First-principles data

r2SCAN+rVV10 with HSE06 band edges predicts that P-3m1 PtSe2(0001)/Pmn2_1 AgCu2PS4(010) (remark: this method failed a lab check: a barrier's change between two metals on one substrate) has a Schottky barrier Φ_n of 1.71 eV and a Schottky barrier Φ_p of 0.79 eV.
HSE06 with r2SCAN's spin-orbit shift predicts that WTe2 on MoSe2 has a computed E_g(MoSe2) of 1.795 eV and a computed E_g(WTe2) of 1.139 eV.